polar orthorhombic (Pca21) HfO2 with Nb on 12.5% of the cation sites and N on 6.25% of the anion sites, stress-free, one quasi-random Hf28Nb4O60N4 cell; r²SCAN+rVV10; effective coordination number of N: 3.7; d_mean(N), bond length: 2.092 Å
indium-doped germanium (Fd-3m) with a substitutional dopant concentration of 8.1×10²⁰ cm⁻³ (1.85 at.%), periodic array of neutral dopants, at the undoped r2SCAN lattice, no spin-orbit coupling, conduction band edge taken at L; TASK on r²SCAN geometries (remark: the same calculation in HSE06 missed its lab check); optical bandgap increase of the undoped host with as many holes in a homogeneous neutralizing background: 0.745 eV; hole effective mass from the plasma frequency (undoped host in jellium, same p): 0.275 m_0; unscreened intraband plasma energy ħω_p of the undoped host cell charged with an equal number of holes in jellium: 2.02 eV
3C-SiC (F-43m), B on C's site next to interstitial H, in its lowest form at each charge; hybrid DFT (HSE06) (remark: not checked against measurements); Fermi level above E_V at which the stable charge state changes between +1 and 0, for a hydrostatic volume change of -1.5%: 0.024 eV; Fermi level above E_V at which the stable charge state changes between +1 and 0, for a hydrostatic volume change of +1.5%: 0.016 eV
interstitial O2 in a-Ga2O3, at a site beside a void where it rests at charge 0 as a triplet O2 molecule, with O bonded to no metal, and O bonded to no metal; HSE06 (relaxed in HSE06) (remark: a learned potential made the glass; not checked against measurements, and a related check on crystals missed; one site in one model); (0/−2) transition level below the conduction band: 1.28 eV; (0/−1) acceptor level below the conduction band: 1.46 eV; (−1/−2) double acceptor level below the conduction band: 1.10 eV
initially bare Cu(111), after adsorbing 4.6 F per nm², reaction F(g) → F(surface), 0.66 nm² cell; RPBE//r²SCAN+rVV10 (remark: r2SCAN+rVV10 missed its lab check); integral reaction energy at this coverage, averaged from zero coverage: -3.42 eV
Hf_Al at the 180° (10-10) domain wall in wurtzite AlN, the zigzag inversion boundary IDB*, charge +1, one defect per 93 Å² of wall; PBEsol on r²SCAN+rVV10 geometries (remark: not checked against measurements; uncorrected for its images' field, which can attract the wall); E_b to the domain wall (positive if attractive): 0.035 eV; absolute energy difference between the two domains: 0.000 eV
(101) surface of α-cristobalite SiO2 with a single-silanol density of 4.9 nm⁻², F atom (in F2Si; bonded to Si; one of 2 alike) of reacted SiF2 (turned into F2HOSi (with OH from the slab, on Si)), coverage 0.61 per nm²; r²SCAN ΔSCF on r²SCAN+rVV10 geometries (remark: its lab check passed, but had no case like this; other products may be lower); binding energy E_b of the fluorine 1s level with respect to the vacuum level of the surface without adsorbates (calibrated to one measured line): 692.42 eV
amorphous InGaZnO4 quenched at 3 K/ps, In atom (neighbours O at 2.03, 2.11, 2.17 and 2.23 Å; H at 2.02 Å; nearest metal In at 3.14 Å; 2.02 Å from the defect) at an O vacancy holding one H (charge +1; as H on metal; the missing O was bonded to 3 In; nearest metals In at 2.1 Å, In at 2.1 Å, In at 2.2 Å, Zn at 2.9 Å and Ga at 3.4 Å); r²SCAN ΔSCF (remark: not checked against measurements; a learned potential made the glass; without the cell's charged background, about 0.2 eV higher per unit of positive charge); In 3d binding energy relative to the average for indium in the defect-free film: 0.67 eV
Ir-site vacancy in a-Ir45Ta55, mean over sites; DFT (r2SCAN) (remark: not checked against measurements; a learned potential made the glass; only 2 sites gave a value; sites were chosen for an easy hop of the host's atom); jump barrier of a neighbouring Ir atom into the vacant site: 1.06 eV
Mo single atom + V_S(top) in free-standing 1H-TaS2 monolayer, where it lands from above; rev-vdW-DF2; q_Bader(Mo): 0.33 e; local magnetic moment on the Mo atom from Hirshfeld partitioning: 0.00 μ_B; total magnetic moment: 0 μ_B; nearest-neighbor Mo–S distance: 2.37 Å; nearest-neighbor Mo–Ta distance: 2.52 Å
a free-standing (001) film of 6 cation layers cut from tetragonal (P42/nmc) HfO2, indexed on a 3.6 × 3.6 × 5.2 Å cell, with 1 × (O replaced by NH) on each face per 25 Å² cell; r²SCAN+rVV10 (remark: not checked against measurements; it may have no barrier to the lower form; only metastable); mean QTAIM charge of the cations in cation plane 1 from the surface (top and bottom averaged): 2.55 e; mean QTAIM charge of the cations in cation plane 2 from the surface (top and bottom averaged): 2.66 e; mean QTAIM charge of the cations in cation plane 3 from the surface (top and bottom averaged): 2.66 e
atomic H adsorbed on Mo(110) precovered with 6.2 I per nm², 1.12 nm² cell; optB88-vdW//rev-vdW-DF2 (remark: the same calculation in rev-vdW-DF2 missed its lab check on clean surfaces); formation energy with H2(g) as the reference state: -0.55 eV; ΔE_ads relative to the clean surface (positive = weaker adsorption): 0.12 eV
clean Ru(0001) surface, N atom (bonded to H and 2 C, and to Ru of the surface) of intact adsorbed HNMe2, coverage 0.99 per nm²; r²SCAN ΔSCF on r²SCAN+rVV10 geometries (remark: its lab check passed, but had no case like this); N 1s XPS peak position on a Fermi-referenced binding-energy scale calibrated with one measured line: 399.89 eV
surface-fluorinated α-Al2O3(0001), 15.3 F nm⁻², reaction AlH* + F* + H2(g) → AlH2* + HF(g) at a top Al atom (originally bonded to 3 O and 3 F), 1.37 nm² cell; rev-vdW-DF2//r²SCAN+rVV10 (remark: not checked against measurements); ligand uptake energy (negative = exothermic): 2.00 eV
O vacancy at the 180° domain wall on (110) in polar orthorhombic (Pca2₁) Hf0.5Zr0.5O2, with the tetragonal pattern reversed and the polar layers in register, cations ordered in planes that alternate along c, charge +2, defect at (0.25, 0.75, 0.25) of the non-polar parent's cell, 3-fold O site, one defect per 74 Å² of wall, wall moving with oxygen crossing the cation plane; HSE06 on r²SCAN+rVV10 geometries (remark: not checked against measurements; depends on the cell's width; a lower path may be missing; uncorrected for its images' field, which can attract the wall); barrier to the wall stepping through the defect in the more favourable direction: 0.240 eV; barrier to the wall stepping through the defect in the less favourable direction: 1.240 eV; maximum cumulative energy rise as the domain wall passes the defect, easier direction: 1.209 eV; largest overall uphill energy for the domain wall to get past the defect, harder of the two directions: 1.240 eV
CH3OH adspecies on the Si-terminated (011) surface of IrSi (cell axes b < a < c); detailed balance with unit sticking on optB88-vdW//rev-vdW-DF2 (remark: the same calculation in rev-vdW-DF2 missed its lab check on binding energies); log10(k_d/s⁻¹) for desorption at 200 °C: 6.9; log10(k_d/s⁻¹) for desorption at 300 °C: 8.5; log10(k_d/s⁻¹) for desorption at 400 °C: 9.6
bare C54-TiSi2(001), etch step NF3(g) → 3 F (each on 1 Ti) + N (on 2 Si and 1 Ti) (NF3 breaking its N-F bond), 1.57 nm² cell; r²SCAN+rVV10 (remark: the surface is metastable, as it has a lower form); zero-point energy contribution to the adsorption energy prior to reaction: 0 eV
gas-phase reaction cyclo[C(CH3)(SiH3)CHCHCHCH] → cyclo[C(CH2)CHCHCHCH] + SiH4; transition-state theory on r²SCAN-D4//PBE0-D3(BJ) with Lindemann falloff (remark: the same calculation in ωB97M-V missed its lab check on main-group rates); base-10 logarithm of the reaction rate constant in s⁻¹ at 300 °C in N2 at 100 Pa: -12.2
TiSi (Pnma, no. 62), C interstitial, another low site, C next to 4 Ti and 2 Si, 1.78 Å from the nearest ideal Ti site; r²SCAN+rVV10 on rescaled r²SCAN geometries (remark: not checked against measurements); energy relative to the most stable r2SCAN site (C with 2 Si and 4 Ti neighbors) excluding zero-point energy: 0.01 eV
gas-phase dissociative ionization e⁻ + Zr(SiH3)(OMe)3 → Zr(OMe)3 + SiH3⁺ + 2 e⁻; PBE0-D3(BJ)//ωB97X-D3(BJ) (remark: not checked against measurements); thermochemical threshold at 0 K: 10.83 eV
Al3Ta (I4/mmm), Ta on Al's site paired with one Al vacancy, D022 structure; RPBE (remark: the same calculation in r2SCAN missed its lab check on diffusion in compounds); migration barrier in the basal plane: 1.37 eV; activation enthalpy of diffusion perpendicular to c, ΔH_f + ΔH_m, at stoichiometry and 300 °C: 3.61 eV; basal-plane migration barrier relative to the lowest metastable state on the path: 0.62 eV; c-axis migration barrier: 1.70 eV; Q∥c (formation plus migration), stoichiometric crystal at 300 °C: 3.95 eV
MFM capacitor at V = 0 (film: Pca21 HfO2 (111), both electrodes: Ru (0001)), 6 cation planes thick, hcp Ru strained to fit the film, abrupt single-domain model, polarization counted from cubic fluorite, polarized from bottom to top, with one O vacancy just above cation plane 1 from the bottom (by its place in the cubic fluorite), on a site that is fourfold in the bulk, one per 45 Å², neutral cell; r²SCAN+rVV10 (remark: not checked against measurements); post-relaxation distance from the vacant lattice site to the closest O: 2.00 Å; post-relaxation distance from the vacant lattice site to the closest Hf: 2.18 Å
gaseous [FeI2]2; ωB97M(2)//PBE0-D3(BJ) (remark: a ground state's spin is unsure); energy of the nonet relative to the singlet: 15.5 kJ/mol
(31-40) 180° domain wall in wurtzite ZnO, an IDB* with a kink every 3½ cells, whose step moves those kinks, at -2% biaxial strain across the polar axis; r²SCAN+rVV10 (remark: not checked against measurements); domain-wall energy: 234.3 mJ/m²; Peierls barrier of the domain wall per unit area: 86.2 mJ/m²; critical electric field for barrier-free rigid-wall translation at 0 K: 21 MV/cm; polarization difference across the domain wall: 188.6 μC cm⁻²
gaseous TiCp(OMe), name: (cyclopentadienyl)(methoxo)titanium; ωB97M-V without VV10//ωB97X-D3(BJ) (remark: not checked against measurements); orientationally averaged static electronic polarizability: 16.1 Å³
alpha-GeTe (R3m, no. 160), Sc on the Ge site; hybrid DFT (HSE06) (remark: a further charge may be stable; this method missed its lab check); most positive stable charge: 1 e; lowest stable defect charge state: 0.00 e
unsupported (110) nanosheet comprising 8 cationic layers of m-ZrO2 (P21/c), with 3 H2O taken up on each face per 39 Å² cell; r²SCAN+rVV10 (remark: not checked against measurements); ⟨d_M–OH⟩ for surface μ_3-OH: 2.29 Å; ⟨q_Bader⟩ of μ_3-OH at the surface: -0.70 e; ⟨M–H2O⟩ bond length for surface H2O on 1 metal center: 2.22 Å; average net charge from Bader analysis of surface H2O coordinated to 1 metal center: -0.02 e
TiCl4 on an amorphous Ta2O5 film surface with [OH] = 4.7 nm⁻², coverage 0.79 per nm², intact; HSE06-D3//r²SCAN+rVV10 (remark: not checked against measurements; distant slab atoms move, so it may depend on the cell's size; one small patch, and a learned potential made the glass; the surface is metastable, as it has a lower form); E_ads (negative for stable adsorption): -1.64 eV
Pt(111) clean surface, reaction MoO2Cl2 → MoOCl2* + O* (dissociative adsorption), 1.07 nm² cell; rev-vdW-DF2//r²SCAN+rVV10 (remark: not checked against measurements; its electronic state is in doubt; other bonds change too); energy of reaction, from isolated reactants to product: -0.40 eV
InAl7N8 (Cm), interstitial Ti, an ordered alloy; DFT (r2SCAN) (remark: the spin is unsure; a lower state may be missing); on-site magnetic moment of Ti in the +1 charge state, integrated over the PAW sphere: 1.93 μ_B
RuAl(110) with 1.0 F per square nanometre adsorbed on its terrace, etch step *AlF2 + *F → AlF3(g) (the Al is an adatom, and takes F from the terrace), 1.00 nm² cell; r²SCAN+rVV10 (remark: not checked against measurements; r2SCAN+rVV10's magnetism here may be an artefact); energy barrier: 0.26 eV; reverse activation barrier relative to the adsorbed products: 0.63 eV; overall barrier including desorption (largest rise from any state to a later one): 1.85 eV
gaseous RhOCl2, name: dichlorooxorhodium; PBE0-D3(BJ)//ωB97X-D3(BJ); E_el(quartet) − E_el(doublet): 0.55 eV